First-principles data

Compound & Space group & Functional & Lattice constant a [Å] & Length of lattice vector c [Å] & Density [g/cm³] & Average nearest-neighbor distance [Å] & Average distance d$_{avg}$ from Ga to the 4 nearest atoms [Å] & lab value \\
\hline
GaLiSe$_2$ & P$\bar{4}$m2 & HSE06 hybrid DFT & 3.912 & 6.040 & 4.215 & 2.451 & 2.430 & GaLiSe2 (Pna21): density = 4.24 g/cm³ (single crystal, calculated from X-ray cell) \\